a-InGaZnO4 functionalized with OH at 6.9 groups/nm², surface Ga atom (bonded to 3 O, and to N of the adsorbate; 1.0 Å below the adsorbate-free surface's top heavy atom) beside reacted Ta(NMe2)5 (turned into C10H31N5Ta (with H from the slab, on Ga and O)), θ = 0.86 nm⁻² by PBEsol ΔSCF on r²SCAN+rVV10 geometries (remark: its lab check passed, but had no case like this; one small patch, and a learned potential made the glass; the surface is metastable, as it has a lower form; other products may be lower) => Ga 2p3/2 binding energy shift relative to the substrate peak 0.30 eV